{"compound": "rhombohedral AsBiSe3", "space_group": "R3m, No. 160", "system": "2D sheet, 2 layers thick", "method": "optB88-vdW", "remark": "doubtful", "EA [eV]": 5.35}
{"compound": "tetragonal LaSiZn", "space_group": "I-4m2, No. 119", "system": "(100) slab, 4.2 Å slab", "method": "HSE06", "remark": "doubtful: this k-mesh is coarse for a metal", "EA [eV]": 2.67}
{"compound": "orthorhombic CuScSrTe3", "space_group": "Cmcm, No. 63", "system": "(110) slab, 8.0 Å slab", "method": "WC", "EA [eV]": 3.40}
{"compound": "LiInSi2O6", "space_group": "C2/c", "system": "(001) surface, 5.1 Å film", "method": "r2SCAN+D3(BJ)", "EA [eV]": 4.28}
{"compound": "monoclinic CaCd2Cs2S4", "space_group": "C2/m, No. 12", "system": "(010) slab, 4.2 Å slab", "method": "PBEsol", "EA [eV]": 2.55}
{"compound": "rhombohedral BeP2Rb4", "space_group": "R-3m, No. 166", "system": "(11-20) slab, 14.4 Å slab", "method": "mBEEF", "EA [eV]": 1.96}
{"compound": "GaAl2AsSb2", "space_group": "Cm", "system": "(010) surface, 6.4 Å film", "method": "HSE06", "EA [eV]": 4.71}
{"compound": "CaHe2ZrF6", "space_group": "Fm-3m", "system": "(110) surface, 9.0 Å film", "method": "r2SCAN+D3(BJ)-ATM", "EA [eV]": 3.10}
{"compound": "Tl2ZrBr6", "space_group": "R-3", "system": "sheet, 1 layer", "method": "HISS+SOC", "EA [eV]": 3.70}
{"compound": "orthorhombic AsBa2BiHg", "space_group": "Cmc2_1, No. 36", "system": "(100) slab, 9.5 Å slab", "method": "vdW-DF3-opt2", "EA [eV]": 3.38}
{"compound": "orthorhombic BiCaLi", "space_group": "Pnma, No. 62", "system": "(100) slab, 11.5 Å slab", "method": "mBEEF", "remark": "doubtful: the cell's symmetry or starting geometry may have kept it from a lower structure", "EA [eV]": 2.93}
{"compound": "Sr2Ca2SbBiO", "space_group": "I4mm", "system": "(100) surface, 9.5 Å film", "method": "PBEsol", "EA [eV]": 2.56}